| Compound | Symmetry | System | Theory | Magnesium–silicon distance for the 4 closest silicon neighbors [Å] | Stretching force constant between magnesium and each of its 4 nearest silicon atoms [eV/Å²] |
|---|---|---|---|---|---|
| zinc-blende GeSi | F4̄3m | Mg-for-Ge substitution, ordered model, charge -2 | DFT (PBEsol) | 2.48 | 6.5 |